Q: What does the study of a defect (r²SCAN+rVV10, along one configuration coordinate) give for a Cu dopant on a Te site (Cu<sub>Te</sub>) in Te<sub>2</sub>SeO<sub>7</sub> [Pmn2<sub>1</sub>]?
A: The width of the defect's emission band at half its height, at 300 K is 0.60 eV and the defect's Huang-Rhys factor is 12.0.

Task: estimate the HSE06 result for KZn4P3 [P4/mmm, No. 123].
Answer: calculated least direct gap 1.07 eV